DFT results

crystal & symmetry & system & theory & formation energy [eV/atom] \\
\hline
Ba$_{2}$SrCaSe$_{3}$S & C2/m & C2/m order with 42% unlike pairs & HSE06 hybrid DFT & -2.25 \\